{"formula": "dissociation of adsorbed Ru(cyclo[C(CHCH3)CHCHCHCH]) into Ru* and cyclo[C(CHCH3)CHCHCHCH]* on Ru(0001)", "xc": "RPBE//rev-vdW-DF2", "remark": "the barrier may be too low, as DFT didn't follow the whole path", "activation energy from the adsorbed reactant [eV]": 0.45}
{"formula": "Cl-terminated Si(100)-(2×1) (one Cl per dimer atom)", "case": "one impact of a neutral 5 eV H atom, incident along the normal, on a line that passes 1.91 Å from Si 1.2 Å below the top and 0.14 Å from Si 2.5 Å below the top, slab at 0 K, depths below the host's highest atom, negative above it", "xc": "r2SCAN molecular dynamics", "remark": "one trajectory, not a mean", "E_kin of the slab at 0.3 fs [eV]": 0.00, "E_kin of the slab at 2.3 fs [eV]": 0.00, "E_kin of the slab at 4.4 fs [eV]": 0.00, "E_kin of the slab at 6.4 fs [eV]": 0.00, "E_kin of the slab at 8.4 fs [eV]": 0.00, "E_kin of the slab at 10.4 fs [eV]": 0.00}
{"formula": "Mo monomer on a monolayer of Ta strained pseudomorphically to W(110)", "xc": "RPBE", "remark": "not checked against measurements; the added element's arrangement is assumed", "adatom migration barrier for hopping in the most favorable direction [eV]": 0.487}
{"formula": "alpha-quartz silicon dioxide", "sg": "P3221, trigonal", "case": "N incorporated on the O sublattice (N_O)", "xc": "DFT (r2SCAN)", "Bader charge of the N atom in charge state +1 [e]": -1.03, "Bader charge of the N atom in charge state 0 [e]": -1.66, "Bader charge of the N atom in charge state -1 [e]": -2.35}
{"formula": "indium gallium zinc oxide", "sg": "R3m, rhombohedral", "case": "Sc incorporated on the In sublattice (Sc_In), ordered model, neutral", "xc": "hybrid DFT (HSE06)", "separation between the scandium atom and each of its 6 nearest oxygen atoms [Å]": 2.15, "Sc–O bond-stretching stiffness for each of the 6 O atoms closest to Sc [eV/Å²]": 2.4}
{"formula": "4-layer stack of BN in Ab Ba Ab Ba stacking", "case": "sites lettered from the bottom, anions in capitals", "xc": "rev-vdW-DF2", "remark": "not checked against measurements", "in-plane lattice constant held at the single-layer value [Å]": 2.509, "interlayer binding energy per interface [meV Å⁻²]": 21.01, "change in electrostatic potential from the bottom vacuum to the top vacuum [mV]": 0.0, "vertical 2D polarization (up is positive) [pC/m]": 0.000}
{"formula": "gaseous ZrBr3", "case": "name: zirconium tribromide", "xc": "binary-encounter-Bethe (BEB) theory on Hartree-Fock orbitals with an ωB97M-V threshold", "remark": "not checked against measurements; Hartree-Fock's electronic state may differ from DFT's", "maximum total electron ionization cross section σ_max [Å²]": 15.7, "position of the maximum in the electron ionisation cross-section [eV]": 63}
{"formula": "CoCl2⁻ + F dissociation channel of electron attachment to an isolated CoFCl2 molecule", "xc": "B2GP-PLYP-D3(BJ)//ωB97X-D3(BJ)", "remark": "not checked against measurements; spin-contaminated", "0 K thermochemical threshold energy [eV]": -0.07}
{"formula": "IrAl(110) slab with one Sb atom substituted at the Ir site 0.3 Å below its Al/Ir-terminated surface", "case": "Sb relaxes off the site", "xc": "r2SCAN+rVV10 on rescaled rev-vdW-DF2 geometries", "remark": "the same calculation in rev-vdW-DF2 missed its lab check on pure metals", "E_form(Sb_Ir) with respect to SbH3(g) − 3/2 H2(g) and solid Ir [eV]": -0.53, "E_seg (vs. equivalent site 4.4 Å deep, negative when this site is preferred) [eV]": -4.34}
{"formula": "monoclinic hafnia", "case": "Ba incorporated on the Hf sublattice (Ba_Hf), net spin 1 μB at charge -1 and 0 μB at charge -2", "xc": "DFT (r2SCAN)", "remark": "one charge is never the lowest (negative U); the host also self-traps holes; from an extrapolated curve; such barriers missed their lab check, and real ones can be far lower", "classical barrier for hole capture at charge state -2 (configuration-coordinate diagram) [eV]": 0.01}
{"formula": "gas-phase dissociative ionization e⁻ + RhCp(CO)(N2) → RhCp(CO) + N2⁺ + 2 e⁻", "xc": "B2GP-PLYP-D3(BJ)//ωB97X-D3(BJ)", "remark": "not checked against measurements; a ground state's spin is unsure", "0 K thermochemical threshold energy [eV]": 16.78}
{"formula": "reaction Ti(CH3CH(CH3)O)3(NH2)* → Ti(CH3CH(CH3)O)3(NH)* + H* on N/Ti-terminated TiN(100)", "xc": "rev-vdW-DF2", "remark": "this method missed its lab check", "activation energy from the adsorbed reactant [eV]": 1.41}
{"formula": "Si2N2O", "sg": "Cmc21", "case": "Mg migration by the interstitial mechanism, path: the lowest for long-range travel along one line, charge +2", "xc": "DFT (r2SCAN)", "remark": "not checked against measurements", "minimum eigenvalue of ΔPij = Pij(saddle) − ⟨Pij(ground state)⟩, averaged over orientations, P being the elastic dipole tensor (positive for expansion) [eV]": 2.1, "intermediate principal component of the activation elastic dipole, saddle point minus orientation-averaged ground state (positive if it expands the crystal) [eV]": 7.5, "highest principal value of the activation elastic dipole tensor (saddle point minus orientation-averaged ground state, positive for expansion) [eV]": 13.9}
{"formula": "β-silicon nitride", "sg": "P63/m, hexagonal", "case": "Pt at an interstitial site (Pt_i), charge 0, atom: Pt with 9 N at 2.37 to 2.92 Å and 5 Si at 2.67 to 3.06 Å, part of the defect", "xc": "PBEsol ΔSCF on r2SCAN geometries", "remark": "such values missed their lab check, which had only other elements; less sure, as charge may have moved towards the hole", "Pt 4f core-level binding energy shift relative to substitutional Pt on the Si site in charge state 0 [eV]": -3.83}
{"formula": "amorphous Al2O3 with 7.2 OH per nm²", "case": "reaction O-[C4H12NSi]* + MoO2Br2 → O-MoOBr2(O[C4H12NSi])* at a full inhibitor layer of bis(dimethylamino)dimethylsilane (bound by SiMe2(NMe2)2 + H* → SiC4H12N* + C2H7N; 1.8 per nm²), 1.11 nm² cell, gas at 10 Pa", "xc": "transition-state theory on rev-vdW-DF2//r2SCAN+rVV10", "remark": "not checked against measurements; from a constrained structure, not a true saddle; one patch of a glass that a learned potential made; the product can fall back, so it assumes a further step that takes 1 s; the slab has a lower form; with estimated vibrations", "log10 of net reaction events per site per second at 250 °C, disregarding competing reactions": -13.6, "log10 of net reaction events per site per second at 400 °C, disregarding competing reactions": -10.7, "log10 of net reaction events per site per second at 550 °C, disregarding competing reactions": -10.0}
{"formula": "P + Sc system (two neutral atoms in free space)", "case": "lowest electronic state found, head-on collision, by centre-of-mass energy", "xc": "scalar-relativistic CCSD(T)", "remark": "not checked against measurements", "distance of closest approach r0 at E = 1 eV [Å]": 1.736, "distance of closest approach r0 at E = 3 eV [Å]": 1.650, "distance of closest approach r0 at E = 10 eV [Å]": 1.451, "distance of closest approach r0 at E = 100 eV [Å]": 0.941, "distance of closest approach r0 at E = 300 eV [Å]": 0.689, "distance of closest approach r0 at E = 1000 eV [Å]": 0.444}
{"formula": "hydroxylated m-ZrO2(-111) with 4.5 × 10¹⁴ bridging OH/cm²", "case": "reaction butanal → C4H8O* (in which its C bonds to the surface's O), 1.33 nm² cell", "xc": "r2SCAN+rVV10", "interatomic distance across the newly formed C–O bond in the relaxed product [Å]": 1.49}
{"formula": "amorphous In-Ga oxide (In:Ga = 1:2)", "case": "O atom (bonded to 1 In and 2 Ga; 3.42 Å from the defect) at interstitial H (charge +1; as a hydroxyl; nearest metals Ga at 2.4 Å, In at 2.5 Å, Ga at 2.6 Å, In at 2.7 Å and Ga at 2.8 Å)", "xc": "HSE06 on r2SCAN geometries", "remark": "such values missed their lab check; a learned potential made the glass", "¹⁷O C_Q [MHz]": 5.08}
{"formula": "the reaction CHNH* → HCN* + H* on Ni-terminated δ-Ni2Si(100) (axes b < a < c)", "xc": "optB88-vdW//rev-vdW-DF2", "remark": "not checked against measurements", "ΔE_rxn (species adsorbed separately) [eV]": 0.47}
{"formula": "interfacial S at coincident Cu(111)/w-AlN(000-1) (N-terminated)", "case": "one solute atom per 0.72 nm², matched at 13:9 surface cells, rotated by 13.9°, AlN strained by -2.2% and -2.2%", "xc": "DFT (r2SCAN)", "remark": "this method missed its lab check; an idealized interface, with no sites tried inside the AlN; the fracture surfaces are metastable; the conductor would break within itself first; includes a transfer of charge that parted faces wouldn't have", "change in Griffith work of interfacial separation per solute atom (Rice-Wang, negative if embrittling), solute on the AlN fracture surface [eV]": -1.40, "change in Griffith work of interfacial separation due to the solute, per unit area, solute on the AlN free surface after cleavage [J/m2]": -0.31}
{"formula": "substitutional nitrogen impurity (N_O) in amorphous In-Ga-Zn-O of composition In:Ga:Zn = 2:1:1", "case": "charge -1, as a nitride ion, with N bonded to Ga at 1.84 Å, Ga at 1.87 Å, In at 2.02 Å", "xc": "DFT (r2SCAN)", "remark": "a learned potential made the glass", "largest harmonic vibrational wavenumber with only the defect atoms free to move [1/cm]": 782, "QTAIM charge of that N atom [e]": -1.58}
{"formula": "4H-silicon carbide", "case": "B incorporated on the Si sublattice (B_Si), 4H polytype, hexagonal (h) Si site, charge -1, no free-carrier scattering, averaged over directions", "xc": "PBEsol (partly with r2SCAN force constants) + T-matrix and Boltzmann transport", "remark": "the same calculation in r2SCAN missed its lab check on dopants that give free carriers; the defect's scattering is probably a little low", "defect density threshold for 10% suppression of κph at T = 300 K [cm^-3]": 5.3e+19, "defect density threshold for 50% suppression of κph at T = 300 K [cm^-3]": 9.5e+20}
{"formula": "Hf(OtBu)4 adsorbed on bare Mo(110)", "case": "coverage 0.65 per nm², intact", "xc": "r2SCAN+rVV10", "shortest bond from adsorbate Hf to surface Mo [Å]": 2.78, "shortest bond from adsorbate O to surface Mo [Å]": 2.13, "shortest bond from adsorbate H to surface Mo [Å]": 2.13, "largest change in Hf-O bond length on adsorption [Å]": 0.256, "largest change in C-O bond length on adsorption [Å]": 0.034, "largest change in C-H bond length on adsorption [Å]": 0.026}
{"formula": "2×1 reconstruction of the clean Si(001) surface", "case": "reaction GeH4(g) → GeH3* + H* (dissociative adsorption) at the two atoms of one dimer (bare Ge and bare Ge), 2.36 nm² cell", "xc": "HSE06-D3(BJ)//r2SCAN+rVV10", "remark": "r2SCAN+rVV10 missed its lab check on barriers", "forward reaction barrier from the adsorbed state [eV]": 0.70, "ΔETS with reactants at infinite separation as reference [eV]": 0.14, "barrier for the reverse reaction [eV]": 1.98, "overall kinetic barrier (largest cumulative energy climb between any state and a later one) [eV]": 0.70}